DFT results

r2SCAN+rVV10 run on NaPaBr4 [C2/m] finished: magnetization M = 0.33 Bohr magnetons per atom